First-principles data

HSE06 predicts that BaThBr6 (C2/m) has a calculated band gap of 4.26 eV.
HSE06 predicts that LiAu2Cl3 (C2221) has a calculated band gap of 3.35 eV.